DFT results

compound; space group; system; method; remark; result; lab value
lithium manganese cobalt phosphide Li₂MnCoP₂; P-4m2; biaxially strained by -1% in the (001) plane; MACE-MPA-0 (machine-learned potential); -; V/N 13 Å³ per atom; -
CsBr; Fm-3m; on the lattice of CsI; WC; -; calculated bandgap energy 4.2 eV; unstrained CsBr (Pm-3m): band gap 7.3 eV
lead lanthanum aluminum oxide PbLaAlO₄; I4mm; -; DFT (PBEsol); without LO-TO splitting; top zone-centre optical mode 643 cm-1; -
Sn2SiC; R3m; -; DFT (LDA); -; V/N 19 Å³ per atom; -
AlH3; R-3c; +2% uniaxial strain along [0001], other dimensions held; DFT (PBE); -; "mean nearest-neighbor separation 1.729 Å; minimum first-shell distance around Al 1.729 Å; maximum first-shell Al–neighbour separation r_max 1.729 Å"; -
Sr2OTe; R-3m; -; DFT (PBE); -; "lattice parameter a 4.153 Å; c-axis length 21.33 Å; density 4.986 g/cc; mean nearest-neighbor separation 2.889 Å"; -
GeScSbSe4; I-4m2; -2.4% uniaxial strain along [001]; DFT (r2SCAN); -; V/N 24 Å³ per atom; -
Al₂SSe; P3m1; +1.6% biaxial strain in (0001), no Poisson relaxation; hybrid DFT (HSE06); -; calculated min. direct gap 2.990 eV; -